First-principles data

Task: estimate the r²SCAN+rVV10 result for As42Se58 glass (remark: a learned potential made the glass; its conductivities tend to be high).
Answer: Cahill minimum lattice thermal conductivity at 300 K 0.26 W m-1 K-1, κ_min (Cahill-Pohl, high-T limit) 0.27 W m-1 K-1, compressional wave velocity 2.19 km/s and transverse acoustic velocity 1.15 km/s

Q: What does r²SCAN+rVV10 give for Hf0.76Al0.19Nb0.05O1.93 glass (remark: a learned potential made the glass)?
A: The Cahill minimum lattice thermal conductivity at 300 K is 0.95 W m-1 K-1, the κ_min (Cahill-Pohl, high-T limit) is 1.1 W m-1 K-1, the compressional wave velocity is 5.03 km/s and the transverse acoustic velocity is 2.55 km/s.

Task: estimate the r²SCAN+rVV10 result for amorphous Zr44Hf37Ta19 oxide (remark: a learned potential made the glass).
Answer: Cahill minimum lattice thermal conductivity at 300 K 0.95 W m-1 K-1, κ_min (Cahill-Pohl, high-T limit) 1.1 W m-1 K-1, compressional wave velocity 5.00 km/s and transverse acoustic velocity 2.60 km/s

Task: estimate the r²SCAN+rVV10 result for a-TiLaNbOx (Ti:La:Nb = 79:13:8) (remark: a learned potential made the glass).
Answer: Cahill minimum lattice thermal conductivity at 300 K 1.1 W m-1 K-1, κ_min (Cahill-Pohl, high-T limit) 1.3 W m-1 K-1, compressional wave velocity 6.14 km/s and transverse acoustic velocity 3.13 km/s

Task: estimate the r²SCAN+rVV10 result for Si0.43N0.27C0.21H0.09 glass (ρ = 2.811 g/cm³) (remark: a learned potential made the glass).
Answer: Cahill minimum lattice thermal conductivity at 300 K 1.6 W m-1 K-1, κ_min (Cahill-Pohl, high-T limit) 2.6 W m-1 K-1, compressional wave velocity 10.2 km/s and transverse acoustic velocity 6.25 km/s

Task: estimate the r²SCAN+rVV10 result for In12Se88 glass (remark: a learned potential made the glass; its conductivities tend to be high).
Answer: Cahill minimum lattice thermal conductivity at 300 K 0.25 W m-1 K-1, κ_min (Cahill-Pohl, high-T limit) 0.25 W m-1 K-1, compressional wave velocity 2.13 km/s and transverse acoustic velocity 1.14 km/s

Q: What does r²SCAN+rVV10 give for Si0.75Ca0.25OxNy glass (N/(N+O) = 0.51) (remark: a learned potential made the glass)?
A: The Cahill minimum lattice thermal conductivity at 300 K is 1.3 W m-1 K-1, the κ_min (Cahill-Pohl, high-T limit) is 1.6 W m-1 K-1, the compressional wave velocity is 7.29 km/s and the transverse acoustic velocity is 4.13 km/s.

Q: What does r²SCAN+rVV10 give for Si0.52Al0.34La0.14OxNy glass (N/(N+O) = 0.1) (remark: a learned potential made the glass)?
A: The Cahill minimum lattice thermal conductivity at 300 K is 1.1 W m-1 K-1, the κ_min (Cahill-Pohl, high-T limit) is 1.2 W m-1 K-1, the compressional wave velocity is 5.97 km/s and the transverse acoustic velocity is 3.29 km/s.

Q: What does r²SCAN+rVV10 give for As10Ge24Se8Te58 glass (remark: a learned potential made the glass; its conductivities tend to be high)?
A: The Cahill minimum lattice thermal conductivity at 300 K is 0.24 W m-1 K-1, the κ_min (Cahill-Pohl, high-T limit) is 0.25 W m-1 K-1, the compressional wave velocity is 2.21 km/s and the transverse acoustic velocity is 1.20 km/s.

Task: estimate the r²SCAN+rVV10 result for Si0.47B0.29Al0.16Ge0.08O1.775 glass (remark: a learned potential made the glass).
Answer: Cahill minimum lattice thermal conductivity at 300 K 0.98 W m-1 K-1, κ_min (Cahill-Pohl, high-T limit) 1.1 W m-1 K-1, compressional wave velocity 5.38 km/s and transverse acoustic velocity 3.16 km/s

Q: What does r²SCAN+rVV10 give for Pb0.19Al0.15La0.15Te0.51O1.66 glass (remark: a learned potential made the glass)?
A: The Cahill minimum lattice thermal conductivity at 300 K is 0.55 W m-1 K-1, the κ_min (Cahill-Pohl, high-T limit) is 0.57 W m-1 K-1, the compressional wave velocity is 3.16 km/s and the transverse acoustic velocity is 1.74 km/s.

Task: estimate the r²SCAN+rVV10 result for Ge34Se51Te15 glass (remark: a learned potential made the glass; its conductivities tend to be high).
Answer: Cahill minimum lattice thermal conductivity at 300 K 0.27 W m-1 K-1, κ_min (Cahill-Pohl, high-T limit) 0.28 W m-1 K-1, compressional wave velocity 2.33 km/s and transverse acoustic velocity 1.27 km/s

Task: estimate the r²SCAN+rVV10 result for Al0.62Hf0.38O1.69 glass (remark: a learned potential made the glass).
Answer: Cahill minimum lattice thermal conductivity at 300 K 1.2 W m-1 K-1, κ_min (Cahill-Pohl, high-T limit) 1.4 W m-1 K-1, compressional wave velocity 5.91 km/s and transverse acoustic velocity 3.20 km/s

Task: estimate the r²SCAN+rVV10 result for In19Se70Sn11 glass (remark: a learned potential made the glass; its conductivities tend to be high).
Answer: Cahill minimum lattice thermal conductivity at 300 K 0.31 W m-1 K-1, κ_min (Cahill-Pohl, high-T limit) 0.31 W m-1 K-1, compressional wave velocity 2.53 km/s and transverse acoustic velocity 1.37 km/s

Task: estimate the r²SCAN+rVV10 result for Hf0.82Sc0.13Mg0.05O1.885 glass (remark: a learned potential made the glass).
Answer: Cahill minimum lattice thermal conductivity at 300 K 0.95 W m-1 K-1, κ_min (Cahill-Pohl, high-T limit) 1.1 W m-1 K-1, compressional wave velocity 4.93 km/s and transverse acoustic velocity 2.60 km/s

Task: estimate the r²SCAN+rVV10 result for amorphous As33Se53S14 (remark: a learned potential made the glass; its conductivities tend to be high).
Answer: Cahill minimum lattice thermal conductivity at 300 K 0.26 W m-1 K-1, κ_min (Cahill-Pohl, high-T limit) 0.26 W m-1 K-1, compressional wave velocity 2.15 km/s and transverse acoustic velocity 1.11 km/s

Q: What does r²SCAN+rVV10 give for As28Sb10Se24Te38 glass (remark: a learned potential made the glass; its conductivities tend to be high)?
A: The Cahill minimum lattice thermal conductivity at 300 K is 0.25 W m-1 K-1, the κ_min (Cahill-Pohl, high-T limit) is 0.25 W m-1 K-1, the compressional wave velocity is 2.21 km/s and the transverse acoustic velocity is 1.18 km/s.

Q: What does r²SCAN+rVV10 give for amorphous Zn57Mg20Ga14Al9 oxide (remark: a learned potential made the glass)?
A: The Cahill minimum lattice thermal conductivity at 300 K is 1.1 W m-1 K-1, the κ_min (Cahill-Pohl, high-T limit) is 1.2 W m-1 K-1, the compressional wave velocity is 5.69 km/s and the transverse acoustic velocity is 2.87 km/s.

Q: What does r²SCAN+rVV10 give for amorphous Zn48Sn35Ga17 oxide (remark: a learned potential made the glass)?
A: The Cahill minimum lattice thermal conductivity at 300 K is 0.96 W m-1 K-1, the κ_min (Cahill-Pohl, high-T limit) is 1.1 W m-1 K-1, the compressional wave velocity is 5.13 km/s and the transverse acoustic velocity is 2.58 km/s.

Q: What does r²SCAN+rVV10 give for Ga0.74Al0.26O1.5 glass (remark: a learned potential made the glass)?
A: The Cahill minimum lattice thermal conductivity at 300 K is 1.2 W m-1 K-1, the κ_min (Cahill-Pohl, high-T limit) is 1.4 W m-1 K-1, the compressional wave velocity is 6.13 km/s and the transverse acoustic velocity is 3.24 km/s.

Q: What does r²SCAN+rVV10 give for amorphous Al70Nb24La6 oxide (remark: a learned potential made the glass)?
A: The Cahill minimum lattice thermal conductivity at 300 K is 1.2 W m-1 K-1, the κ_min (Cahill-Pohl, high-T limit) is 1.4 W m-1 K-1, the compressional wave velocity is 6.28 km/s and the transverse acoustic velocity is 3.36 km/s.

Q: What does r²SCAN+rVV10 give for As19Te81 glass (remark: a learned potential made the glass; its conductivities tend to be high)?
A: The Cahill minimum lattice thermal conductivity at 300 K is 0.22 W m-1 K-1, the κ_min (Cahill-Pohl, high-T limit) is 0.23 W m-1 K-1, the compressional wave velocity is 2.10 km/s and the transverse acoustic velocity is 1.12 km/s.

Task: estimate the r²SCAN+rVV10 result for amorphous Al51Si37P12 oxide (remark: a learned potential made the glass).
Answer: Cahill minimum lattice thermal conductivity at 300 K 1.2 W m-1 K-1, κ_min (Cahill-Pohl, high-T limit) 1.4 W m-1 K-1, compressional wave velocity 6.46 km/s and transverse acoustic velocity 3.73 km/s

Q: What does r²SCAN+rVV10 give for amorphous Si37Sr37Al26 oxide (remark: a learned potential made the glass)?
A: The Cahill minimum lattice thermal conductivity at 300 K is 0.92 W m-1 K-1, the κ_min (Cahill-Pohl, high-T limit) is 1.0 W m-1 K-1, the compressional wave velocity is 5.19 km/s and the transverse acoustic velocity is 2.87 km/s.